First-principles data

Calculations on AlInO3 (10-10) (space group P63/mmc) (11.4 Å film) with PBE yield a surface energy of 0.89 J/m2.